compound  system  functional  remark  Bader effective charge of the Te being attacked [e]  Bader charge of the leaving oxygen [e]
TeO2 in the amorphous state  reaction Te-O + H2O → Te-OH + H-O of one molecule with one Te-O bond, before the reactant molecule is introduced, at a 2.13 Å bond chosen as representative, target Te bound to 4 O, leaving-group O shared by 2 Te with a bridging angle of 132°  r²SCAN+rVV10  a learned potential made the glass  2.35  -1.17